Calculated properties

r²SCAN+rVV10 predicts that Y₆Si₂SbTe₃ [C2/m] has an Y 4d contribution to N(EF) in states per eV per Y atom of 0.33, a Si 3p contribution to N(EF) in states per eV per Si atom of 0.068, a Sb 5s contribution to N(EF) in states per eV per Sb atom of 0.001, a Sb 5p contribution to N(EF) in states per eV per Sb atom of 0.060, a Te 5s contribution to N(EF) in states per eV per Te atom of 0.001 and a Te 5p contribution to N(EF) in states per eV per Te atom of 0.046.
DFT-r2SCAN predicts that ZnNi₃B [Pmma] has a Ni 3d contribution to N(EF) in states per eV per Ni atom of 0.48, a Zn 3d contribution to N(EF) in states per eV per Zn atom of 0.011 and a B 2p contribution to N(EF) in states per eV per B atom of 0.21.
DFT-r2SCAN predicts that SnNb [Cmcm] has a Nb 4d contribution to N(EF) in states per eV per Nb atom of 0.74, a Sn 5s contribution to N(EF) in states per eV per Sn atom of 0.017 and a Sn 5p contribution to N(EF) in states per eV per Sn atom of 0.17.
DFT-r2SCAN predicts that Ga₉Pt₂Er₃ [Immm] has an Er 5d contribution to N(EF) in states per eV per Er atom of 0.49, a Pt 5d contribution to N(EF) in states per eV per Pt atom of 0.16, a Ga 4s contribution to N(EF) in states per eV per Ga atom of 0.035 and a Ga 4p contribution to N(EF) in states per eV per Ga atom of 0.16.
DFT-r2SCAN predicts that MoWVTa [F4̄3m] has a Ta 5d contribution to N(EF) in states per eV per Ta atom of 0.72, a V 3d contribution to N(EF) in states per eV per V atom of 1.24, a W 5d contribution to N(EF) in states per eV per W atom of 0.44 and a Mo 4d contribution to N(EF) in states per eV per Mo atom of 0.46.
DFT-r2SCAN gives Ru₆MnTa₅ [Immm] a Ta 5d contribution to N(EF) in states per eV per Ta atom of 0.77, a Mn 3d contribution to N(EF) in states per eV per Mn atom of 0.15 and a Ru 4d contribution to N(EF) in states per eV per Ru atom of 0.69.
r²SCAN+U+rVV10 predicts that MnTeF₂ [R3̄m] has a Mn 3d contribution to N(EF) in states per eV per Mn atom of 0.003, a Te 5s contribution to N(EF) in states per eV per Te atom of 0.019, a Te 5p contribution to N(EF) in states per eV per Te atom of 1.16 and a F 2p contribution to N(EF) in states per eV per F atom of 0.004.
DFT-r2SCAN gives Zn₂Cu₃La₂ [C2/m] a La 5d contribution to N(EF) in states per eV per La atom of 1.31, a La 4f contribution to N(EF) in states per eV per La atom of 0.15, a Cu 3d contribution to N(EF) in states per eV per Cu atom of 0.11 and a Zn 3d contribution to N(EF) in states per eV per Zn atom of 0.011.
DFT-r2SCAN predicts that ScTa2Co9 [R-3m] has a Sc 3d contribution to N(EF) in states per eV per Sc atom of 0.66, a Ta 5d contribution to N(EF) in states per eV per Ta atom of 0.89 and a Co 3d contribution to N(EF) in states per eV per Co atom of 0.96.
DFT-r2SCAN gives MgRh2IrB [P4/mmm] a Rh 4d contribution to N(EF) in states per eV per Rh atom of 0.71, an Ir 5d contribution to N(EF) in states per eV per Ir atom of 0.68 and a B 2p contribution to N(EF) in states per eV per B atom of 0.052.
DFT-r2SCAN predicts that In₃CuY₂ [Cm] has an Y 4d contribution to N(EF) in states per eV per Y atom of 0.85, a Cu 3d contribution to N(EF) in states per eV per Cu atom of 0.097, an In 5s contribution to N(EF) in states per eV per In atom of 0.023 and an In 5p contribution to N(EF) in states per eV per In atom of 0.27.
DFT-r2SCAN predicts that Pd₈Ti₂Sb [C2/m] has a Ti 3d contribution to N(EF) in states per eV per Ti atom of 1.03, a Pd 4d contribution to N(EF) in states per eV per Pd atom of 0.26, a Sb 5s contribution to N(EF) in states per eV per Sb atom of 0.070 and a Sb 5p contribution to N(EF) in states per eV per Sb atom of 0.40.
DFT-r2SCAN predicts that AlIr₂NbSr [I4̄m2] has a Sr 4d contribution to N(EF) in states per eV per Sr atom of 0.55, a Nb 4d contribution to N(EF) in states per eV per Nb atom of 1.46, an Ir 5d contribution to N(EF) in states per eV per Ir atom of 0.45 and an Al 3p contribution to N(EF) in states per eV per Al atom of 0.53.
DFT-r2SCAN gives Al₂PdBa [Cmcm] a Ba 5d contribution to N(EF) in states per eV per Ba atom of 0.63, a Pd 4d contribution to N(EF) in states per eV per Pd atom of 0.17 and an Al 3p contribution to N(EF) in states per eV per Al atom of 0.49.
DFT-r2SCAN predicts that Am₄FeOS₆ [P6₃mc] has a Fe 3d contribution to N(EF) in states per eV per Fe atom of 0.82, an Am 6d contribution to N(EF) in states per eV per Am atom of 0.10, an Am 5f contribution to N(EF) in states per eV per Am atom of 1.90, an O 2p contribution to N(EF) in states per eV per O atom of 0.31 and a S 3p contribution to N(EF) in states per eV per S atom of 0.23.
r²SCAN+rVV10 gives AlSrSb [Pnma] a Sr 4d contribution to N(EF) in states per eV per Sr atom of 0.058, an Al 3p contribution to N(EF) in states per eV per Al atom of 0.096, a Sb 5s contribution to N(EF) in states per eV per Sb atom of 0.007 and a Sb 5p contribution to N(EF) in states per eV per Sb atom of 0.044.